Computed values

Compound	Space group	Theory	μ_0M_s [T]	Spin polarisation P(E$_{F}$) [%]
BaNi2In	Cmcm	r²SCAN	0.085	10
Pt$_{2}$Rh$_{9}$Fe	P4/mmm	r²SCAN	0.29	0.0